Task: estimate the PBE+U result for V4Cr2O9F3 [Amm2].
Answer: largest local spin magnetic moment μ_spin 2.980 Bohr magnetons